With B2GP-PLYP-D3(BJ)//ωB97X-D3(BJ), we obtain for the gas-phase ion-pair formation e⁻ + Si(O)Me → SiO⁻ + CH3⁺ + e⁻ (remark: not checked against measurements) a minimum energy thermochemically required for the reaction at 0 K of 10.64 eV.